crystal & symmetry & system & functional & remark & result \\
\hline
monoclinic Ba2 Cr1 O4 & P21/c, monoclinic & - & r2SCAN+U & - & spontaneous polarization 0.0 μC/cm2 \\
orthorhombic Cs2 O3 Zr1 & Cmcm, orthorhombic & positive charge carriers (holes) & r2SCAN+SOC & - & S (900 K, doping 1e+18 cm⁻³) 870 μV K⁻¹; S (900 K, doping 1e+19 cm⁻³) 672 μV K⁻¹; S (900 K, doping 1e+20 cm⁻³) 473 μV K⁻¹; S (900 K, doping 1e+21 cm⁻³) 275 μV K⁻¹ \\
ZnC2O4 & P21/c & - & DFT-r2SCAN & - & average volume per atom 10.4 A^3/atom \\
monoclinic Ag1 C1 O2 & P21/c, monoclinic & free carriers (electrons) & r2SCAN+SOC & - & S (300 K, doping 1e+18 cm⁻³) -718 μV K⁻¹; S (300 K, doping 1e+19 cm⁻³) -520 μV K⁻¹; S (300 K, doping 1e+20 cm⁻³) -324 μV K⁻¹; S (300 K, doping 1e+21 cm⁻³) -142 μV K⁻¹ \\
monoclinic B2 Eu3 O6 & C2/c, monoclinic & - & r2SCAN and HSE06 & - & highest infrared-active longitudinal optical mode frequency 1334 cm⁻¹ \\
Tl3AsSe3 & R3m & - & r2SCAN and r2SCAN+rVV10 & signs depend on the cell's orientation & electro-optic coefficient r51 5.69 pm/V; electro-optic coefficient r33 4.14 pm/V; electro-optic coefficient r13 4.00 pm/V; electro-optic coefficient r22 0.31 pm/V \\
Ba2MgGa2P4 & C2/m & - & DFT-r2SCAN & without LO-TO splitting & highest phonon wavenumber at q = 0 (without LO–TO splitting) 351 cm⁻¹ \\
tetragonal Mg1 O6 W1 Zr1 & P42nm, tetragonal & - & DFT-r2SCAN & - & maximum longitudinal piezoelectric stress coefficient 0.37 C/m2; longitudinal d_max 1.6 pC/N; maximum shear piezoelectric coefficient d 3.7 pC/N; hydrostatic d coefficient magnitude 1.0 pC/N; longitudinal g_max 4.8 mV m/N; maximum thickness-mode electromechanical coupling coefficient k_t² 0.1 % \\
GeP2S6 & R3 & at 600 K & r2SCAN+rVV10 & - & upper cut-off frequency enclosing 50% of the integrated spectral thermal conductivity κ(ω) for 100 nm grains 60 cm⁻¹; upper cut-off frequency enclosing 90% of the integrated spectral thermal conductivity κ(ω) for 100 nm grains 97 cm⁻¹ \\
zinc blende CdO & - & - & DFT-r2SCAN & - & per-axis rms displacement of Cd atoms from equilibrium at 298 K 0.107 angstrom; per-axis rms displacement of O atoms from equilibrium at 298 K 0.104 angstrom \\
triclinic I4 O12 Ti1 & P-1, triclinic & - & r2SCAN+rVV10 & - & vibrational contribution to the free energy at 50 K 65 meV atom⁻¹; vibrational contribution to the free energy at 100 K 63 meV atom⁻¹; vibrational contribution to the free energy at 200 K 50 meV atom⁻¹; vibrational contribution to the free energy at 298 K 31 meV atom⁻¹; vibrational contribution to the free energy at 600 K -66 meV atom⁻¹; vibrational contribution to the free energy at 1000 K -249 meV atom⁻¹ \\
orthorhombic Ba2 Hf1 S5 Zn1 & Cmc21, orthorhombic & free carriers (electrons) & HSE06+SOC & - & S (900 K, doping 1e+18 cm⁻³) -597 μV K⁻¹; S (900 K, doping 1e+19 cm⁻³) -399 μV K⁻¹; S (900 K, doping 1e+20 cm⁻³) -206 μV K⁻¹; S (900 K, doping 1e+21 cm⁻³) -48 μV K⁻¹ \\
monoclinic Br2 Cd1 O2 Pb1 Sr1 & Cm, monoclinic & temp. 300 K & DFT-r2SCAN & - & upper cut-off frequency enclosing 50% of the integrated spectral thermal conductivity κ(ω) for 100 nm grains 45 cm⁻¹; upper cut-off frequency enclosing 90% of the integrated spectral thermal conductivity κ(ω) for 100 nm grains 334 cm⁻¹ \\
CsCl-type CaPd & Pm-3m & - & DFT-r2SCAN & - & highest phonon energy ħω_max 29 meV \\
tetragonal Ag3 Mn1 S4 & I-42m, tetragonal & - & DFT-r2SCAN & without LO-TO splitting & highest phonon wavenumber at q = 0 (without LO–TO splitting) 387 cm⁻¹ \\
weberite-type Ba2U2O7 & - & - & r2SCAN+U & without LO-TO splitting & highest phonon wavenumber at q = 0 (without LO–TO splitting) 737 cm⁻¹ \\